{"formula": "rutile GeO2(110) covered by 5.6 terminal F and 5.6 bridging F atoms per nm²", "case": "etch step *GeF + *O + HF(g) + HF(g) → *GeF-F + *O-H + HF(g) (HF splitting its H-F bond over GeF and O, with a second HF as the proton's relay), simulation box with 1.07 nm² in-plane area", "xc": "rev-vdW-DF2//r²SCAN+rVV10", "remark": "not checked against measurements; sensitive to the slab's thickness", "co-adsorption energy of both molecules before reaction (negative if bound) [eV]": -0.64}